{"compound": "γ-GaSe", "space_group": "R3m", "system": "sheet, 1 layer", "method": "PET-OMAD-S+D3(BJ) (machine-learned potential)", "E_f [eV atom⁻¹]": -0.43}
{"compound": "Ta2CN", "space_group": "P3m1", "system": "(11-20) surface, 8.1 Å film", "method": "DFT-LDA", "remark": "doubtful: it includes the strain energy of another functional's geometry", "surface energy [J m⁻²]": 2.09}
{"compound": "ordered Ge0.4Si0.6O2", "space_group": "C2", "system": "neutral Ge_Si (site 1 of 2), 30-atom cell, from the pure elements", "method": "GGA-PBE", "energy of formation [eV]": 3.52}
{"compound": "RbFeS2", "space_group": "C2/c", "system": "(001) surface, 7.2 Å film", "method": "GGA-PBEsol", "electron affinity χ [eV]": 4.40}
{"compound": "4Hb-TaSe2", "space_group": "P63/mmc", "system": "free-standing 2D crystal, 4 layers", "method": "rev-vdW-DF2", "near-Fermi-level density of states (DOS, window half-width ≈ 0.2 eV) [states/eV per atom]": 0.657}
{"compound": "MgZnSi2O6", "space_group": "C2/c", "method": "GGA-PBE", "remark": "doubtful: it includes the strain energy of another functional's geometry", "enthalpy of mixing ΔH_mix from the C2/c end members MgSiO3 and ZnSiO3 [meV/atom]": -2.114}
{"compound": "ordered Si0.875Ge0.125", "space_group": "R3", "system": "Sb_Ge, 1 in 4", "method": "r²SCAN", "near-Fermi-level density of states (DOS, window half-width ≈ 0.4 eV) [states/eV per atom]": 0.152}
{"compound": "Li3PS4", "space_group": "I-42m", "method": "HSE06@PBE", "calculated largest energy gap near the Fermi level [eV]": 4.003, "calculated electronic gap between occupied and empty levels [eV]": 4.003}
{"compound": "Ga2S2Se", "space_group": "Cc", "system": "neutral Li_i, 30-atom cell, from the pure elements", "method": "GGA-PBEsol", "energy of formation [eV]": -0.65}
{"compound": "Ti-Au compound TiAu3", "space_group": "I4/mmm", "system": "(1 0 0) surface, 6.4 Å film", "method": "GGA-PBE", "workfunction [eV]": 4.76}
{"compound": "Sn2PtSSe5", "space_group": "P3m1", "system": "As_S, 1 in 4", "method": "r²SCAN", "remark": "doubtful: it includes the strain energy of another functional's geometry", "energy of substitution [eV]": 0.56}
{"compound": "ordered Sc0.5Al0.5N", "space_group": "P-4m2", "method": "GGA-PBEsol", "volume per atom [A^3/atom]": 12.3}
{"compound": "LuScSbBi", "space_group": "R3m", "method": "PET-OMAD-S (machine-learned potential)", "lowest zone-center optical phonon frequency (negative if imaginary) [cm-1]": 84.69}
{"compound": "Pb4SnSe5 (lead tin selenide)", "space_group": "R-3m", "method": "PET-MAD-S 1.6 (machine-learned potential)", "volume per atom [A^3/atom]": 29.2}
{"compound": "Co", "space_group": "Fm-3m", "system": "(001) surface, 3.5 Å film", "method": "revPBE", "magnetic moment [Bohr magnetons per atom]": 1.81}
{"compound": "Ga3P2As", "space_group": "Cmc21", "system": "(1 1 0) surface, 7.6 Å film", "method": "HSE06@PBE", "electron affinity χ [eV]": 3.46}